Simulation summary

## Fe₃Pt intermetallic, (100)-oriented film, thickness ≈ 7 Å, Mn substituted for the outermost Fe
DFT-PBEsol results
magnetization M: 2.51 μB/atom

## scandium selenide (Sc₂Se) (No. 164), neutral vacancy on the Sc sublattice (V_Sc), 27-atom supercell
HISS results
mean density of states in a window of roughly ±0.4 eV centred on EF: 0.630 states/eV per atom